Calculated properties

Calculations on NH4AlBr4 (I41/a) with r²SCAN+rVV10 yield an electron density of states mass of 0.37 m_e, an effective density of conduction states at 300 K of 5.7e+18 per cm³, a distance to the next conduction band of 1.62 eV, a hole mass of 4.9 m_e, a hole density of states mass of 9.4 m_e and an effective density of valence states at 300 K of 7.2e+20 per cm³. Calculations on Y2CoAl8 (P4/mmm, No. 123) with r2SCAN yield a states at the Fermi level per eV per atom of its element (Y 4d) of 0.42, a states at the Fermi level per eV per atom of its element (Co 3d) of 0.52 and a states at the Fermi level per eV per atom of its element (Al 3p) of 0.19. Calculations on Ti3FeRu4 (P4/mmm, No. 123) with r2SCAN yield a magnetisation of 0.45 T and a spin polarisation at Fermi level of 28 %. Calculations on Hf2TiNi4Si4 (Immm, No. 71) with r2SCAN yield a plasma frequency of 1.83 eV, a rms Fermi velocity of 2.85 ×10⁵ m/s, a resistivity times mean free path of 53.9 ×10⁻¹⁶ Ω m², a lowest plasma frequency of 1.21 eV, a highest plasma frequency of 2.09 eV and a resistivity times mean free path along best axis of 44.5 ×10⁻¹⁶ Ω m². With r²SCAN+rVV10, we obtain for Y2InP (R-3m, No. 166) an elastic constant (C11) of 120 GPa, an elastic constant (C12) of 33.6 GPa, an elastic constant (C13) of 45.6 GPa, an elastic constant (C33) of 107 GPa, an elastic constant (C44) of 50.1 GPa and an elastic constant (C14) of 25.9 GPa. Calculations on C10H10MnN8O6 (P-1, No. 2) with r²SCAN+rVV10 yield a nearest neighbours (O–H) of 0.98 Å, a nearest neighbours (N–H) of 1.04 Å, a nearest neighbours (C–H) of 1.08 Å, a nearest neighbours (C–O) of 1.26 Å, a nearest neighbours (C–N) of 1.33 Å and a nearest neighbours (Mn–O) of 2.16 Å. Calculations on Sr2Pt3GeSi4 (P-4m2) with r2SCAN yield a mean Bader basin volume (Sr) of 16.9 Å³, a mean Bader basin volume (Pt) of 25.2 Å³, a mean Bader basin volume (Ge) of 19.1 Å³ and a mean Bader basin volume (Si) of 14.4 Å³. Calculations on YbBr3 (R-3, No. 148) with HSE06 yield a calculated least direct gap of 2.53 eV.